First-principles data

## Si(110)–SiO$_{2}$ interface, Si atom (bonded to 1 H at 1.59 Å and 3 Si at 2.34 Å; bonded to the added H; 9.0 Å into the Si from the interface) at interstitial H (charge +1; 7.8 Å into the Si from the interface) in a stack
HSE06 ΔSCF results
remark: atoms' shifts narrowly missed their lab check; one small model of the interface; the frozen core made Si's shifts 12% too large in test molecules
change in the same atom's Si 2p binding energy on introducing the defect: 1.13 eV

## h-boron nitride, silicon–silicon defect pair ($\mathrm{Si_{B}}$–$\mathrm{Si_{B}}$), at the measured lattice, charge 0, atom: Si with 3 N at 1.74 to 1.75 Å and 1 B at 2.13 Å, part of the defect
HSE06 ΔSCF on r²SCAN geometries results
remark: such values missed their lab check; the frozen core may make Si's shifts 10 to 20% too large
Si 2p core-level shift with respect to Si_B in the +1 charge state: -2.64 eV